formula; symmetry; case; theory; remark; surface energy [J/m2]
Cs2PdF6; Fm-3m; (110) surface, 12.6 Å film; GGA-PBEsol; -; 0.14
Cs2BrCl (11-20); R-3m; slab thickness = 7.5 Å; MACE-MPA-0 (machine-learned potential); -; 0.27
MoAl12 (001); Im-3; slab thickness = 7.5 Å; GGA-PBEsol; -; 1.29
ZnO (10-10); -; slab thickness = 11.4 Å; SevenNet-l3i5+D3(BJ) (machine-learned potential); -; 1.16
Fe2CoNi (110); P4/mmm; slab thickness = 4.1 Å; GGA-PBEsol; doubtful: the cells may differ in a second way, such as a distortion that only some of them made, so their differences needn't come from the stated change; 2.24
YScInN3 (010); Imm2; slab thickness = 4.7 Å; optB88-vdW; doubtful: it includes the strain energy of another functional's geometry; 1.09
rock salt SnSe (110); Fm-3m; slab thickness = 10.5 Å; WC; doubtful: it includes the strain energy of another functional's geometry; 0.49
Ag2Cu2Al (11-20); R3m; slab thickness = 8.4 Å; r²SCAN; doubtful: it includes the strain energy of another functional's geometry; 1.11